Task: estimate the r2SCAN meta-GGA result for Ni2YNaP2 (P63/mmc, no. 194).
Answer: volume 17.4 Å³ per atom